[rev-vdW-DF2] PbSnCSe (space group R3m): lattice constant a = 3.700 Å, unit-cell parameter c = 26.20 Å, density = 6.685 g/cm³, average nearest-neighbor distance = 2.465 Å
[r2SCAN+rVV10] Zn2SO4 (space group P2/c): harmonic average of the effective mass of holes over crystal directions = 0.694 m0
[r2SCAN meta-GGA] ordered MnSe0.5Te0.5 (space group P-4m2), with the lattice vectors of Cd2SeTe: total magnetic moment per atom = 2.50 Bohr magnetons per atom
[SevenNet-l3i5 (machine-learned potential)] SnSi4C5 (space group P3m1), +1.5% biaxial strain in the (0001) plane: V/N = 11.9 Å³/atom
[DFT (PBE)] ordered SrZr0.5Ti0.5O3 (space group P4mm): V/N = 13.5 Å³/atom
[SevenNet-0 (machine-learned potential)] WTaCN (space group Pm), +1.5% (001) biaxial strain: V/N = 11.2 Å³/atom
[SCAN] ordered In1.5Ga0.5S3 (space group R3): harmonic average of the effective mass of holes over crystal directions = 0.702 m0
[rVV10] Ge2SbScTe5 (space group P3m1), +2.4% (0001) biaxial strain: strain component in the direction normal to (0001) = -1.918 %